Computed values

non-SCC DFTB (tight binding) gives 2H-SiC in P63mc (started as wurtzite) a total-energy difference E − E_R3m of 10.43 meV atom⁻¹.